First-principles data

| compound | system | method | remark | shortest Mo_ads–Mo_surf distance [Å] | shortest adsorbate-to-substrate Br–Mo bond distance [Å] | longest Mo–Br bond in the adsorbed species [Å] |
|---|---|---|---|---|---|---|
| MoBr3 on O-precovered Mo(110) (8.0 O/nm²) | slab cell with a surface area of 1.12 nm² | rev-vdW-DF2 | the layer rearranges into a higher form than its reference, and a lower one may exist | 2.51 | 2.72 | 2.62 |